Calculated properties

crystal	system	method	remark	result
α-cristobalite SiO2(101) terminated by 4.9 non-geminal single silanol groups per nm²	reaction O-Co(C5H5)* + HCOOH → O-Co(O2CH)* + CpH (co-reactant's ligand exchange; following O-H* + CoCp2 → O-Co(C5H5)* + CpH; the grafted Co is bonded to one O and one OH of the surface), in-plane supercell area 1.63 nm²	r²SCAN+rVV10	the reference surface isn't in its lowest form	d(H–C) at the TS (bond formed) 1.32 Å; d(Co–O) at the TS (bond formed) 1.94 Å; d(O–H) at the TS (bond cleaved) 1.33 Å; length of the shortest of 5 scissile Co–C bonds in the TS geometry 2.16 Å; TS bond length r(Co–C), longest of 5 bonds broken in the reaction 2.48 Å; lower bound on ν_imag at the transition state 928 cm-1
hydroxylated monoclinic HfO2(001), with 7.6 bridging OH per nm²	reaction O-H* + O-InMe2* → (O)2InMe* + CH4 (later ligand exchange; following O-H* + InMe3 → O-InMe2* + CH4; the grafted In is bonded to two O of the surface), 1.06 nm² cell	r²SCAN+rVV10	-	TS bond length of the new H-C bond 1.37 Å; TS bond length of the scissile O-H bond 1.28 Å; TS bond length of the scissile In-C bond 2.40 Å; lower bound on the magnitude of the TS imaginary frequency 1299 cm-1
Ge(100)-(2×1), with one SH and one H on each dimer, and every SH on the same side of the row	reaction S-H* + ZnEt2 → S-ZnEt* + C2H6 (first ligand exchange), 1.28 nm² cell	r²SCAN+rVV10	-	d(H–C) at the TS (bond formed) 1.57 Å; d(Zn–S) at the TS (bond formed) 2.83 Å; d(S–H) at the TS (bond cleaved) 1.60 Å; d(Zn–C) at the TS (bond cleaved) 2.08 Å; lower bound on ν_imag at the transition state 920 cm-1
β-Si3N4(0001) with OH at 6.0 × 10¹⁴ cm⁻² and NH at 6.0 × 10¹⁴ cm⁻²	reaction O-H* + InMe3 → O-InMe2* + CH4 (first ligand exchange), A_cell = 1.50 nm²	r²SCAN+rVV10	-	TS bond length of the new H-C bond 1.51 Å; TS bond length of the new In-O bond 2.38 Å; TS bond length of the scissile O-H bond 1.15 Å; TS bond length of the scissile In-C bond 2.37 Å; lower bound on the magnitude of the TS imaginary frequency 893 cm-1
otherwise H-covered 4H-SiC(11-20)	reaction H(g) + CH3* → CH4(g) (abstraction by a radical) at a surface Si atom, a neighbouring C bears H, 1.07 nm² cell	r²SCAN+rVV10	-	d(H–C) at the TS (bond formed) 1.51 Å; d(Si–C) at the TS (bond cleaved) 2.16 Å; lower bound on ν_imag at the transition state 1234 cm-1